Simulation summary

Within DLPNO-CCSD(T)/CBS//B3LYP-D4 plus ωB97M-V/SMD solvation, the aqueous cleavage of the B-N bond of B(NH2)(OH)-NHB(NH2)2 (a cluster model of boron nitride) by OH⁻ (3 further explicit waters, etchant at 1 mol/L, associative path) (remark: this method missed its lab check) is found to have a largest free energy barrier at 25 °C measured from the reactants or any preceding minimum of 86.9 kJ/mol and a log10 of the pseudo-first-order Eyring rate constant per bond in s⁻¹ at 25 °C and 1 mol/L etchant of -2.4. Within DLPNO-CCSD(T)/CBS//B3LYP-D4 plus ωB97M-V/SMD solvation, the aqueous cleavage of the Si-O bond of Si(OH)3-OCH3 (a cluster model of deposited SiO2) by HF2⁻ (extra explicit waters: 3, etchant: 1 M, mechanism: associative, path: alternative to the lowest found) (remark: this method missed its lab check) is found to have a largest free energy barrier at 25 °C measured from the reactants or any preceding minimum of 60.8 kJ/mol. Within PBE0-D3(BJ)/SMD//B3LYP-D4, the aqueous cleavage of the Si-O bond of Si(CH=CH2)(OH)2-OSiH3 (a cluster model of a low-k film or a silane's monolayer) by F⁻ (plus 3 explicit H2O, etchant conc. 1 M, proceeding associatively) (remark: this method missed its lab check) is found to have a largest free energy barrier at 25 °C measured from the reactants or any preceding minimum of 61.3 kJ/mol and a log10 of the pseudo-first-order Eyring rate constant per bond in s⁻¹ at 25 °C and 1 mol/L etchant of 2.1. the aqueous cleavage of the Si-N bond of Si(NHSiH3)2(NH2)-NHSiH3 (a cluster model of silicon nitride) by F⁻ (3 further explicit waters, etchant at 1 mol/L, associative path) was studied in r²SCAN-D4/SMD//B3LYP-D4 (remark: this method missed its lab check; ωB97M-V's Si-N barriers are far below those from measured etch rates), where its largest free energy barrier at 25 °C measured from the reactants or any preceding minimum equals 69.8 kJ/mol and its log10 of the pseudo-first-order Eyring rate constant per bond in s⁻¹ at 25 °C and 1 mol/L etchant equals 0.6.